Computed values

HfSi3C4 (R3m) by OFR2 => formation energy -0.17 eV/atom
BiSc3S2Te4 (R3m) by rVV10 => formation energy -1.07 eV/atom
Pd2Co3In3 (P-62m) by SOGGA11 => formation energy -0.03 eV/atom
ZnN6 (C2) by PET-OMat-S (machine-learned potential) => formation energy 0.29 eV/atom [expt.: ZnN6 (phase not stated): formation enthalpy = 52 kcal/mol, or 0.322 eV/atom (298.15 K)]
SrRhGa3 (I4mm) by SCAN => formation energy -0.65 eV/atom
alpha-ThSi2-type LaSi2 (I41/amd) by MACE-MPA-0 (machine-learned potential) => formation energy -0.68 eV/atom [expt.: formation enthalpy = -183 kJ/mol (298 K)]
Na2Al2SSe3 (C2) by PET-OMAD-S (machine-learned potential) => formation energy -1.05 eV/atom
LiSrCuF6 (P312) by SevenNet-0 (machine-learned potential) => formation energy -2.57 eV/atom
Hf3CuAl3Si2 (P-62m) by MACE-MPA-0 (machine-learned potential) => formation energy -0.55 eV/atom
MgO4 (P2/m) by rVV10 => formation energy -0.88 eV/atom
Ru2Si (Fm-3m) by r2SCAN meta-GGA => formation energy -0.14 eV/atom
Ba3SrCa4Sn4 (Pm) by r2SCAN meta-GGA => formation energy -0.82 eV/atom
Li2CaSiSe4 (I-4) by MS2 (remark: doubtful: it includes the strain energy of another functional's geometry) => formation energy -1.14 eV/atom
Cu4TiS4 (I-42m) by DFT-LDA (remark: doubtful: it includes the strain energy of another functional's geometry) => formation energy -0.72 eV/atom
CuAlSnTe4 (I-4) by vdW-DF-cx (remark: doubtful: it includes the strain energy of another functional's geometry) => formation energy -0.19 eV/atom
Al2HfO5 (Cmcm) by HSE06 hybrid DFT => formation energy -3.25 eV/atom
Pt4Sb (I4/m) by r2SCAN meta-GGA => formation energy -0.08 eV/atom
Ag4Si (Im-3m) by AM05 => formation energy 0.26 eV/atom
AgZnSH (R-3m) by GGA-PBEsol => formation energy -0.09 eV/atom
LaSc2In3 (P4/mmm) by GGA-PBEsol => formation energy -0.50 eV/atom
Zr4CN2 (I4/mmm) by r²SCAN+SOC => formation energy -1.44 eV/atom
Sn2Si3Ge3 (Pm) by AM05 (remark: doubtful: it includes the strain energy of another functional's geometry) => formation energy 0.09 eV/atom
TiRu3RhAl3 (Amm2) by BLYP => formation energy -0.84 eV/atom
TaTi3Si4 (Pm) by optB88-vdW => formation energy -0.61 eV/atom